Compound; Space group; Case; Functional; Remark; Result; lab value
Hf2CaPbO6; #123; -; HSE06@PBE; -; calculated band gap Eg 4.45 eV; -
ordered Hf0.25Zr0.25Ti0.5Si2; #8; (001) in-plane biaxial strain of +0.8%; DFT (PBE); -; atomic volume 15.6 Å³ per atom; -
Y2RhZn; P4/mmm; -; DFT (PBE); -; "elastic modulus C44 31.21 GPa; polycrystalline Poisson's ratio ν (Hill average) 0.331; longitudinal acoustic velocity (polycrystalline average) 4.223 km/s; transverse sound velocity vt of the polycrystalline aggregate 2.125 km/s; Debye temperature from elastic constants 255.0 K"; -
TiPt; #221; fixed NiTi cell; RPBE; -; "average DOS within approximately ±0.2 eV of the Fermi level 1.252 states/eV per atom; average Fermi velocity 4.507 10⁵ m/s"; -
HfTi2BaO6; #123; -; DFT (PBEsol); -; calculated band gap Eg 0.00 eV; -
NiCo2RuSi8; #123; -; DFT-LDA; -; average DOS within approximately ±0.4 eV of the Fermi level 0.359 states/eV per atom; -
Sn2Cu3Ni3; #25; -; PET-OMat-S (machine-learned potential); -; compression modulus 137 GPa; -
TiSiC2; #115; -; DFT (PBEsol); -; average electron effective mass 0.52 m0; -
HfTaVC3; #156; -; PET-OMat-S (machine-learned potential); -; compression modulus 267 GPa; -
Sc2In3Al3N8; Cmm2; +2.25% shear strain between [100] and [001]; DFT-LDA; -; "elastic strain energy 1.717 meV per atom; shear stress σs 1.899 GPa"; -
ordered Sn0.5Ge0.5O2; #65; +3% axial strain in the [100] direction; rigid-ion Morse (force field); -; "elastic strain energy 10.48 meV per atom; longitudinal stress in uniaxial tension (+) or compression (−) 10.27 GPa"; -
ordered HfGe0.5Si0.5O4; #47; -; PET-OMAD-S (machine-learned potential); without LO-TO splitting; highest Γ-point phonon frequency 904 cm^-1; -
ReMoSe4; #187; -; DFT-LDA; -; average DOS within approximately ±0.2 eV of the Fermi level 0.614 states/eV per atom; -
LiAsI4; C2/m; -; PBE+D3(BJ); -; average distance from the I site to its 3 nearest neighbors 2.892 Å; -
ordered Mg0.4Zn0.6O; #44; -; HSE06@PBE; -; calculated smallest direct gap 3.396 eV; Mg0.4Zn0.6O (alloy, wurtzite, P63mc): optical gap = 4.35 eV (film, 298 K, direct-gap plot, excitonic edge, barrier layer, optical transmittance)
CrCoS2Cl2; -; 2D sheet; DFT (PBEsol); -; ΔEf -0.73 eV per atom; -